DFT results

optB88-vdW gives PtSeTe (P3m1) (P3m1-type order, 75% pairs of dissimilar atoms) (remark: doubtful: it includes the strain energy of another functional's geometry) a ΔEf of -0.3 eV/atom.